| compound | symmetry | case | theory | result |
|---|---|---|---|---|
| monoclinic gold monosulfide (AuS) | C2/m | for T = 600 K | r2SCAN+rVV10 | median group speed of heat-carrying modes in the direction of poorest heat conduction 0.74 km s⁻¹; κ-weighted median phonon lifetime for transport along the least conductive direction 11 ps |
| monoclinic RbZn4B3O9 | P2/c | - | r²SCAN | strongest infrared line wavenumber 1193 cm-1; integrated intensity of the strongest infrared absorption band 2691 km/mol; sum of infrared (IR) band intensities 10867 km/mol; ωLO,max 1450 cm-1 |
| cubic La2SrO4 | Fd-3m | electrons | HSE06+SOC | maximum S²σ/τ at 300 K for abs(S) ≥ 100 μV/K 3.2 ×10¹⁰ W/(m K² s); maximum S²σ/τ at 600 K for abs(S) ≥ 100 μV/K 23 ×10¹⁰ W/(m K² s) |
| DyPS4 | I41/acd | at 300 K | r²SCAN | lattice thermal conductivity along the a axis 1.5 W m⁻¹ K⁻¹; b-axis lattice thermal conductivity 1.5 W m⁻¹ K⁻¹; c-axis lattice thermal conductivity 1.6 W m⁻¹ K⁻¹ |